First-principles data

r2SCAN+rVV10 gives CsSnCl3 [R3m] a ρ_calc of 3.50 g/cc, a formation energy ΔEcp relative to the most competing phases of 27 meV/atom and an atomisation energy per atom of 3.33 eV per atom. In the lab, CsSnCl3 (monoclinic, P21/c) shows a density of 3.45 g/cm³ (single crystal, directly measured density).
r2SCAN+rVV10 gives LiBaP [P-6m2] a ρ_calc of 3.86 g/cc, a formation energy ΔEcp relative to the most competing phases of 39 meV/atom and an atomisation energy per atom of 3.54 eV per atom.
r2SCAN+rVV10 predicts that rhombohedral RbAgSb2Te4 [R-3m] (remark: without LO-TO splitting) has a highest optical phonon frequency at Γ of 163 cm^-1.
DFT-r2SCAN predicts that CaSn2S3 [P-3m1] has a high-frequency relative permittivity of 10.49, a frequency of the softest optical mode at the Brillouin-zone center of 12 cm^-1 and a highest optical phonon frequency for q → 0 including the nonanalytic term of 301 cm^-1.
DFT-r2SCAN predicts that rhombohedral Sc2Zr2N2S3 [R-3m] has a spectral bandwidth of optical hyperbolicity of 0.90 eV, a C*ab of 22, a L* of 58, an a* of 4, a CIELAB b* of 22 and a minimum plasma energy over polarizations of 0.87 eV.
r2SCAN, from the optical spectrum predicts that orthorhombic lutetium palladium telluride Lu7Pd2Te2 [Imm2] has a Drude plasma frequency of 2.14 eV.
r2SCAN+rVV10, for the best-conducting or the mean polarisation gives rhombohedral palladium rhodium oxide PdRhO2 [R-3m] a threshold energy for interband transitions to give ε″ = 1 (most conductive or averaged polarisation) of 0.72 eV and an energy of the lowest-lying plasmon mode for the most conducting or the mean polarization of 9.00 eV.
DD-r2SCANH with spin-orbit coupling predicts that Zn3TeO6 [R3] has an excess of the smallest direct bandgap over the fundamental bandgap at the DD-r2SCANH level of 0.04 eV.